According to DFT-r2SCAN, a Ga atom (neighbours O at 1.89, 1.90, 1.92 and 2.05 Å; H at 1.71 Å; nearest metal Ga at 3.09 Å; 1.71 Å from the defect) at interstitial H (charge -1; as H on metal; nearest metals Ga at 1.7 Å, In at 2.0 Å, Ga at 3.3 Å, In at 3.3 Å and In at 3.4 Å) in amorphous indium-gallium oxide (1:1 In:Ga) (remark: not checked against measurements; a learned potential made the glass; usually not the lowest form at this charge; without the cell's charged background, about 0.2 eV higher per unit of positive charge; with the core hole its sign may differ) has a Ga 1s binding energy shift in the initial-state approximation, relative to the Ga mean in the pristine film of 0.14 eV and an initial-state Ga 1s core-level shift (CLS) from the same atom's binding energy in the pristine structure of -0.20 eV.